At the r²SCAN+rVV10 level, Al(SH)Se (Cm) shows an electron effective mass along b of 0.18 m_0, an effective mass of electrons at an angle of 7° to the crystallographic a axis of 1.0 m_0 and an electron mass 7° off the ab-plane normal of 2.6 m_0.
At the r²SCAN+rVV10 level, strontium bismuth gallium telluride (Sr2BiGaTe5) (Cmc21) shows a m_e* along a of 0.12 m_0, a conduction-band effective mass along c of 0.22 m_0 and an electron effective mass along b of 0.44 m_0.
According to r²SCAN+U, strontium silver cobalt fluoride (SrAg2CoF8) (P1) has an electron mass 3° off the c-axis of 2.6 m_0 and an electron effective mass m* along a direction tilted 9° from the reciprocal axis a* of 18 m_0.
At the r²SCAN+rVV10 level, silver cadmium chloride (Ag5CdCl12) (P-1) shows an effective electron mass at 8° to the [1−1−1] direction of 21 m_0.
At the r²SCAN+U level, KMnPO3F3 (P21/c) shows an electron mass 19° off the ab-plane normal of 4.7 m_0 and an effective mass of electrons at an angle of 19° to the crystallographic a axis of 45 m_0.
At the r²SCAN+rVV10 level, C8H12N2O5 (P-1) shows an effective mass of electrons at an angle of 4° to the crystallographic a axis of 17 m_0 and an effective electron mass at 5° to the [01−1] direction of 27 m_0.
At the r²SCAN+rVV10 level, C13H19BO3 (P-1) shows an effective mass of electrons at an angle of 6° to the crystallographic a axis of 4.6 m_0, an effective electron mass at 14° to the [01−1] direction of 16 m_0 and an electron effective mass at 23° from the normal to the ac plane of 31 m_0.
According to r²SCAN+U, ZnMn2(PO4)2·H2O (P21/c) has an electron mass 6° off the c-axis of 0.46 m_0, an electron effective mass along b of 0.49 m_0 and an electron effective mass m* along a direction tilted 6° from the reciprocal axis a* of 0.52 m_0.
According to r²SCAN+rVV10, PtGeS4 (C2/m) has an electron effective mass along b of 0.39 m_0, an electron mass 14° off the c-axis of 0.65 m_0 and an electron effective mass m* along a direction tilted 14° from the reciprocal axis a* of 1.7 m_0.
According to r²SCAN, calcium bismuth fluoride (CaBi2F8) (I4/mmm) has an in-plane (ab) electron effective mass of 0.47 m_0 and a conduction-band effective mass along c of 0.82 m_0.
At the r²SCAN+rVV10 level, C12H9Cl3INO (P-1) shows an effective electron mass at 12° to the [1−11] direction of 3.9 m_0, an electron effective mass m* along a direction tilted 23° from the reciprocal axis a* of 7.3 m_0 and a m_e* at 14° from b of 17 m_0.
According to r²SCAN+U, Y2NiMnO6 (YNMO) (P21/c) has an electron effective mass along b of 1.9 m_0, an out-of-plane (⊥ ab) electron effective mass m* of 2.1 m_0 and a m_e* along a of 4.1 m_0.